Computed values

short-circuited W(110)/Pca2_1-ZrO2(001)/W(110) heterostructure, monodomain film of 8 cation layers, body-centered cubic tungsten strained to match it, abrupt interfaces, cubic fluorite as the nonpolar reference
functional: RPBE on r2SCAN+rVV10 geometries
remark: the same calculation in HSE06 missed its lab check
electron injection barrier at the electrode from which the polarization points away: 1.45 eV
Φn (P pointing toward the interface): 1.58 eV
p-type SBH (polarization away from the interface): 2.50 eV
hole Schottky barrier height with polarization pointing toward the interface: 2.38 eV

(001)-oriented polar orthorhombic ZrO2 (space group Pca2_1) between short-circuited nitrogen-terminated MoN(0001) electrodes, single-domain slab with 8 cation planes, MoN in the NiAs structure strained to fit it, atomically abrupt interfaces, polarization measured from the cubic fluorite structure
functional: RPBE on r2SCAN+rVV10 geometries
remark: the same calculation in HSE06 missed its lab check; the electrode is strained by up to 7.6%; an electrode reconstructed
electron injection barrier at the electrode from which the polarization points away: 1.47 eV
Φn (P pointing toward the interface): 2.84 eV
p-type SBH (polarization away from the interface): 2.49 eV
hole Schottky barrier height with polarization pointing toward the interface: 1.12 eV

w-AlN(0001) capacitor with RuO2-terminated SrRuO3(001) electrodes under short-circuit boundary conditions, 8 cation planes thick, cubic perovskite SrRuO3 strained to fit the film, single domain
functional: PBEsol on r2SCAN+rVV10 geometries
remark: the same calculation in HSE06 missed its lab check; an electrode reconstructed; an interface reacted; sensitive to spin
electron injection barrier at the electrode from which the polarization points away: 2.65 eV
Φn (P pointing toward the interface): 1.90 eV
p-type SBH (polarization away from the interface): 1.55 eV
hole Schottky barrier height with polarization pointing toward the interface: 2.30 eV

wurtzite Al0.67Sc0.33N(0001) film sandwiched between N-terminated TaN(111) electrodes under short-circuit conditions, 8 cation layers thick, ordered alloy with minority cations in zigzag chains, rock-salt TaN strained to match the film, abrupt interfaces, single domain
functional: self-consistent HSE06 on r2SCAN+rVV10 geometries
remark: the same calculation in HSE06 missed its lab check; the electrode is strained by up to 5.4%; an electrode reconstructed; a hybrid is unreliable in the metal
electron injection barrier at the electrode from which the polarization points away: 1.66 eV
Φn (P pointing toward the interface): 1.70 eV
p-type SBH (polarization away from the interface): 2.59 eV
hole Schottky barrier height with polarization pointing toward the interface: 2.55 eV

a shorted capacitor of tetragonal (P4mm) BaTiO3 (001) between RuO2-ended SrRuO3(001) electrodes, 17 cation planes thick, ending in BaO, cubic perovskite SrRuO3 strained to fit the film, abrupt single-domain model, with Sr in place of all the outermost cations at its top interface, polarized away from the top interface
functional: PBEsol on r2SCAN+rVV10 geometries
remark: the same calculation in HSE06 missed its lab check; sensitive to spin; a band edge may be pinned at the Fermi level
electron injection barrier at the electrode from which the polarization points away: 0.84 eV
Φn (P pointing toward the interface): 0.12 eV
p-type SBH (polarization away from the interface): 0.96 eV
hole Schottky barrier height with polarization pointing toward the interface: 1.68 eV

short-circuited Pd(111)/Pca2_1-Hf0.5Zr0.5O2(001)/Pd(111) heterostructure, 8 cation layers thick, ordered alloy, fcc Pd strained to match the film, abrupt interfaces, single domain, polarization relative to cubic fluorite
functional: spin-polarized r2SCAN+rVV10 on geometries relaxed without spin
remark: the same calculation in HSE06 missed its lab check; the electrode is strained by up to 5.4%
electron injection barrier at the electrode from which the polarization points away: 2.46 eV
Φn (P pointing toward the interface): 2.80 eV
p-type SBH (polarization away from the interface): 2.15 eV
hole Schottky barrier height with polarization pointing toward the interface: 1.81 eV

wurtzite-phase Al0.67Sc0.33N(0001) layer between two platinum (111) contacts held at the same potential, 8 cation planes thick, ordered alloy with zigzag chains of the rarer cation, fcc Pt strained to fit the film, abrupt single-domain model, with 1/3 H added for each outermost cation at its top interface, polarized toward the top interface
functional: r2SCAN+rVV10
remark: the same calculation in HSE06 missed its lab check
electron injection barrier at the electrode from which the polarization points away: 1.88 eV
Φn (P pointing toward the interface): 2.15 eV
p-type SBH (polarization away from the interface): 1.46 eV
hole Schottky barrier height with polarization pointing toward the interface: 1.20 eV

short-circuited W(110)/Pca2_1-Hf0.5Zr0.5O2(001)/W(110) heterostructure, 8-cation-plane ordered alloy film, W (bcc) strained to match, abrupt contacts, down-polarized single-domain state, P vs. cubic fluorite, top contact with 1/2 added N per terminal cation
functional: PBEsol on r2SCAN+rVV10 geometries
remark: the same calculation in HSE06 missed its lab check
electron injection barrier at the electrode from which the polarization points away: 1.54 eV
Φn (P pointing toward the interface): 1.63 eV
p-type SBH (polarization away from the interface): 2.52 eV
hole Schottky barrier height with polarization pointing toward the interface: 2.43 eV

wurtzite-phase GaN(0001) layer between two copper (111) contacts held at the same potential, 8 cation layers thick, fcc Cu strained to match the film, abrupt interfaces, single domain
functional: HSE06 band edges on the r2SCAN+rVV10 line-up
remark: this method missed its lab check; in GaN, electron barriers came out too high and hole barriers too low
electron injection barrier at the electrode from which the polarization points away: 1.45 eV
Φn (P pointing toward the interface): 1.55 eV
p-type SBH (polarization away from the interface): 1.81 eV
hole Schottky barrier height with polarization pointing toward the interface: 1.71 eV

RhAl(001)/BaTiO3(001)/RhAl(001) capacitor (P4mm film, Rh-terminated electrodes) under short-circuit boundary conditions, 16 cation planes thick, ending in TiO2 below and BaO above, CsCl-type RhAl strained to fit the film, abrupt single-domain model, polarized toward the top interface, reached by spontaneous reversal from the opposite polarity
functional: PBEsol with a finer k-mesh on r2SCAN+rVV10 geometries
remark: the same calculation in HSE06 missed its lab check; the electrode is strained by up to 5.7%; a band edge may be pinned at the Fermi level
electron injection barrier at the electrode from which the polarization points away: 0.26 eV
Φn (P pointing toward the interface): 0.44 eV
p-type SBH (polarization away from the interface): 1.57 eV
hole Schottky barrier height with polarization pointing toward the interface: 1.39 eV

wurtzite GaN(0001) film sandwiched between N-terminated TiN(111) electrodes under short-circuit conditions, 8-cation-layer monodomain film, abrupt interfaces, NaCl-type TiN strained to match
functional: self-consistent HSE06 on r2SCAN+rVV10 geometries
remark: the same calculation in HSE06 missed its lab check; the electrode is strained by up to 6.6%; an electrode reconstructed; sensitive to the k-mesh; in GaN, electron barriers came out too high and hole barriers too low; a hybrid is unreliable in the metal
electron injection barrier at the electrode from which the polarization points away: 1.35 eV
Φn (P pointing toward the interface): 1.30 eV
p-type SBH (polarization away from the interface): 1.92 eV
hole Schottky barrier height with polarization pointing toward the interface: 1.97 eV

a shorted capacitor of wurtzite AlN (0001) between WSi2(110) electrodes, 8 cation planes thick, tetragonal WSi2 strained to fit the film, abrupt single-domain model
functional: r2SCAN+rVV10
remark: the same calculation in HSE06 missed its lab check; an electrode reconstructed
electron injection barrier at the electrode from which the polarization points away: 2.69 eV
Φn (P pointing toward the interface): 3.01 eV
p-type SBH (polarization away from the interface): 2.25 eV
hole Schottky barrier height with polarization pointing toward the interface: 1.93 eV